aqueous conversion of [La(HO2)2(OH)(H2O)3] (roughly dodecahedral, singlet, ligand bound by 2 O and 2 OH, protonated at coordinated O ×2) to [La(HO2)2(OH)(H2O)5] (capped square antiprismatic, singlet, ligand bound by 1 O and 2 OH, protonated at coordinated O ×2), balanced by liquid water; ligand, in any protonation state: peroxide
functional: ωB97M-V/SMD//B3LYP-D4 with no outer waters
remark: not checked against measurements
ΔG°(25 °C): 21.2 kJ/mol

the aqueous conversion of [Mn(NH3)5(H2O)]³⁺ (octahedral, quintet) to [Mn(NH3)5(H2O)]³⁺ (octahedral, triplet)
functional: PBE0-D3(BJ)/SMD//B3LYP-D4 with no outer waters
remark: not checked against measurements
ΔG°(25 °C): 60.7 kJ/mol

aqueous conversion of [Mg(C5H7O2)(OH)(H2O)3] (octahedral, singlet, ligand bound by 2 carbonyl O) to [Mg(C5H7O2)(OH)(H2O)] (tetrahedral, singlet, ligand bound by 2 carbonyl O), balanced by liquid water; ligand, in any protonation state: acetylacetonate
functional: ωB97M-V/SMD//B3LYP-D4 with no outer waters
remark: not checked against measurements
ΔG°(25 °C): 14.5 kJ/mol

aqueous conversion of [Ti(C6H4O2)(OH)(H2O)4]⁺ (pentagonal bipyramidal, singlet, ligand bound by 2 phenolic O) to [Ti(C6H5O2)(OH)2(H2O)3]⁺ (octahedral, singlet, ligand bound by 1 phenolic O, protonated at phenolic O), balanced by liquid water; ligand, in any protonation state: catecholate
functional: r²SCAN-D4/SMD//B3LYP-D4 with no outer waters
remark: not checked against measurements
ΔG°(25 °C): -2.6 kJ/mol

aqueous conversion of [SnI(H2O)5]⁺ (pentagonal pyramidal, singlet) to [SnI(H2O)3]⁺ (seesaw, singlet), H₂O(l) used to balance the equation
functional: LC-ωPBE-D3(BJ)/SMD//B3LYP-D4 with no outer waters
remark: not checked against measurements; a structure keeps a stray imaginary mode
ΔG°(25 °C): -23.0 kJ/mol

aqueous conversion of [Pb(SO4)(OH)(H2O)]⁻ (distorted trigonal pyramidal, singlet, ligand bound by 1 sulfuryl O) to [Pb(SO4)(OH)]⁻ (trigonal pyramidal, singlet, ligand bound by 2 sulfuryl O), balanced by liquid water; ligand, in any protonation state: sulfate
functional: r²SCAN-D4/SMD//B3LYP-D4 with no outer waters
remark: not checked against measurements
ΔG°(25 °C): 0.0 kJ/mol

aqueous conversion of [Sc(HSO4)(H2O)6]²⁺ (capped octahedral, singlet, ligand bound by 1 sulfuryl O, protonated at sulfuryl O) to [Sc(HSO4)(H2O)5]²⁺ (pentagonal bipyramidal, singlet, ligand bound by 2 sulfuryl O, protonated at sulfuryl O), balanced by liquid water; ligand, in any protonation state: sulfate
functional: ωB97M-V/SMD//B3LYP-D4 with no outer waters
remark: not checked against measurements
ΔG°(25 °C): 4.1 kJ/mol

aqueous conversion of [Fe(C2H8N2)3]³⁺ (octahedral, doublet, ligand bound by 6 amine N) to [Fe(C2H8N2)2(C2H9N2)(OH)]³⁺ (octahedral, doublet, ligand bound by 5 amine N, protonated at amine N), balanced by liquid water; ligand, in any protonation state: ethylenediamine
functional: ωB97M-V/SMD//B3LYP-D4 with no outer waters
remark: not checked against measurements
ΔG°(25 °C): 32.0 kJ/mol